Computed values

formula  space group  case  theory  remark  P$_{min}$ (q = 0), lowest principal value of the elastic dipole tensor P$_{ij}$ (P > 0 for expansion) [eV]  second-largest principal component of the elastic dipole tensor for charge state 0 (positive if the defect expands the lattice) [eV]  largest principal value of the elastic dipole tensor in charge state 0 (positive for lattice expansion) [eV]
3C-SiC  F-43m  B on C's site next to a vacancy of C, in its lowest form at each charge  r2SCAN  not checked against measurements  -0.7  1.7  14.0